DFT results

| Crystal | System | Functional | Remark | Result |
|---|---|---|---|---|
| an adlayer of SiF on Ir(100) | 1.19 nm² cell | RPBE//rev-vdW-DF2 | a forced packing, past saturation | mean formation energy per adsorbate (13.4 per nm², against HF(g), SiH4(g) and H2(g)) -2.29 eV |
| atomic H adsorbed on the Al/Cu-terminated (001) surface of η2-CuAl (axis setting b < c < a) | 1.23 nm² of surface per periodic cell | rev-vdW-DF2 | not checked against measurements; the surface itself rearranges | mean formation energy per adsorbate (12.2 per nm², against H2(g)) 0.00 eV; mean formation energy per adsorbate (14.6 per nm², against H2(g)) 0.00 eV; mean formation energy per adsorbate (16.2 per nm², against H2(g)) 0.01 eV; mean formation energy per adsorbate (20.3 per nm², against H2(g)) 0.06 eV |